DFT results

| crystal | system | theory | remark | result |
|---|---|---|---|---|
| amorphous HfO2 with 6.7 OH per nm² | reaction MoCl5 → MoCl4* + Cl* at a full inhibitor layer of aniline (bound by aniline + OH* → C6H6N* + H2O; 4.2 per nm²), 1.19 nm² cell | optB88-vdW//r²SCAN+rVV10 | not checked against measurements; an unconfirmed saddle; one patch of a glass that a learned potential made; the adsorbed precursor is ionized, so this holds only at about one per cell | reaction barrier from the adsorbed state 1.94 eV |
| dimer-reconstructed Si(100)-(2×1) surface with each dimer atom capped by one H | etch step (*Ge)(*Si)(*SiH)SiH + HCl(g) → (*Si)(*SiH)SiHCl + *GeH (HCl breaking the Si-Ge back bond; Ge in place of one of the site's Si neighbours), 1.18 nm² slab cell | ωB97M-V//r²SCAN+rVV10 | r2SCAN+rVV10 missed its lab check on barriers; a lower path may exist | energy barrier from the adsorbed state 1.52 eV; energy of the TS referenced to the separated reactants 1.33 eV; Eb,rev 1.43 eV; maximum energy climb along the reaction path, from any state to a later one 1.52 eV |
| otherwise clean pseudomorphic Si0.5Ge0.5(001)-2×1 on Si (−2.0% in-plane strain) | reaction SiCl2* → SiCl* + Cl* (decomposition of an adsorbed fragment; the group's Cl moves to a surface Ge atom that is bonded to its site) bridging neighbouring atoms of two dimers in one row (Si and Si), in-plane supercell area 2.36 nm² | rev-vdW-DF2//r²SCAN+rVV10 | r2SCAN+rVV10 missed its lab check on barriers; one random arrangement of the alloy; the reference surface relaxed to a lower form | energy barrier 0.66 eV; energy barrier of the reverse step 0.43 eV |
| amorphous Al2O3 with 7.2 OH per nm², carrying the product of MoCl5 → MoCl4* + Cl* (with one of the surface's O pulled off it and onto the Mo in the product's settled form, so that the unit has no bond to the surface) | reaction MoOCl4* + H2 → MoHCl4(OH)*, 1.11 nm² cell | optB88-vdW//r²SCAN+rVV10 | not checked against measurements; one patch of a glass that a learned potential made; the precursor's own reaction is doubtful; the slab has a lower form | reaction barrier from the adsorbed state 2.02 eV; transition-state energy referenced to the reactants at infinite separation 1.94 eV; adsorbed-product state energy with respect to the isolated reactants (with annealing of the surface) 1.04 eV |
| OH-covered SiO2 (101) surface (α-cristobalite model) with 4.9 (Si-O)3Si-OH groups per nm² | etch step (*O)3Si(OH) + H2O(g) → (*O)2Si(OH)2 + *OH (H2O breaking the Si-O back bond), 1.63 nm² slab cell | HSE06-D3(BJ)//r²SCAN+rVV10 | r2SCAN+rVV10 missed its lab check on barriers | energy barrier from the adsorbed state 1.76 eV; energy of the TS referenced to the separated reactants 1.05 eV; Eb,rev 0.67 eV |
| bare bixbyite In2O3(111) slab | etch step F2(g) → F (on 1 In and 1 O) + F (on 2 In) (F2 breaking its F-F bond), A_cell = 1.78 nm² | r²SCAN+rVV10 | not checked against measurements; no saddle was found; the barrier from the intact adsorbed state is unknown | activation energy relative to the start of the reaction path 0.00 eV |
| non-crystalline SiBCN with 8 atom % H (represented by Si28B24N54C8H10) | reaction B-C + NH3 → B-NH2 + H-C of one molecule with one B-C bond, at one 1.55 Å bond taken as typical, where the attacked boron bonds to 2 N and 1 C and the departing carbon to 2 B and 2 Si, making angles of 99°, 111° and 118° with the bond | rev-vdW-DF2 on r²SCAN+rVV10 geometries | barely checked against measurements; the glass is a bond-switching model; other bonds change too; this glass's gap and easiest reactions may be those of defects; probably about 0.2 eV too low, to judge by coupled cluster on molecules; includes the molecule's move from another atom, where it may react more easily | barrier height from the molecule's lowest-energy configuration adjacent to the bond 2.91 eV |
| bare TiN(100) slab | reaction BuCCH → C6H9* + H* (by C-H scission, on the surface's metal atoms; BuCCH = 1-hexyne), in-plane cell area 1.16 nm² | optB88-vdW//r²SCAN+rVV10 | r2SCAN+rVV10 missed its lab check on barriers | reaction barrier from the adsorbed state 1.12 eV; transition-state energy referenced to the reactants at infinite separation 0.12 eV |